Crystal; Space group; System; observed; Functional; Remark; Result
InGa₂PAs₂; #156; Cd substituting for In, 1 in 4; -; r²SCAN; -; "lattice constant a 4.025 Å; lattice constant c 10.09 Å; mean distance from the doped site to its 4 nearest neighbours 2.564 Å; change in volume per atom -0.707 %"
CdCl2-type nickel iodide; -; -; a = 3.892 Å (CdCl2 type), density = 5.834 g/cm³ (hexagonal); PBE+D3(BJ); not the ground state; "lattice constant a 3.902 Å; lattice constant c 19.36 Å; density 6.098 g/cm³; mean distance to the nearest neighbour 2.711 Å; mean spacing of the layers 6.454 Å"
Mg₃Zn₂O₅; #166; Bi substituting for Zn, 1 in 14; -; GGA-PBEsol; -; "lattice constant a 3.022 Å; lattice constant c 37.14 Å; mean distance from the doped site to its 6 nearest neighbours 2.316 Å; change in volume per atom 3.108 %"
Nb₂FeNiS₂; #6; Sb substituting for Nb (site 2 of 2), 25% Sb; -; GGA-PBE; doubtful; "lattice constant a 4.687 Å; lattice constant b 3.637 Å; lattice constant c 5.353 Å; mean distance from the doped site to its 8 nearest neighbours 2.848 Å; change in volume per atom 2.002 %"
magnesium chromite; #141; Zn substituting for Mg, 1 in 4; -; r²SCAN; -; "lattice constant a 5.923 Å; lattice constant c 8.261 Å; mean distance from the doped site to its 4 nearest neighbours 1.963 Å; change in volume per atom -0.054 %"
SnSi₄C₅; #8; Al substituting for Sn, 1 in 5; -; GGA-PBEsol; -; "lattice constant a 10.50 Å; lattice constant b 3.133 Å; lattice constant c 7.771 Å; mean distance from the doped site to its 4 nearest neighbours 2.018 Å; change in volume per atom -1.177 %"
rock-salt barium sulfide; -; As substituting for S, 1 in 16; -; GGA-PBEsol; -; "lattice constant a 6.379 Å; mean distance from the doped site to its 6 nearest neighbours 3.251 Å; change in volume per atom 0.808 %"
In₆As₅N; #157; -; -; r²SCAN; -; "lattice constant a 7.231 Å; lattice constant c 6.852 Å"